First-principles data

diamond-cubic Ge, substitutional copper (Cu_Ge) by r²SCAN => shortest Cu–Ge bond length, q = 0 2.30 Å, off-center displacement of Cu (charge state 0) 0.00 Å